Computed values

r2SCAN predicts that tetragonal BaRh₂Zn₂ in I4/mmm, #139 has a mean net atomic charge of Ba from Bader analysis of 1.25 e, a mean net atomic charge of Rh from Bader analysis of -0.70 e and a mean net atomic charge of Zn from Bader analysis of 0.07 e.
r²SCAN+rVV10 predicts that triclinic LiCe₂I₆ in P1̄, #2 has a splitting between the top valence band and the next same-spin band of 0.03 eV and an energy offset to the valence-band maximum of the other spin channel of 2.36 eV.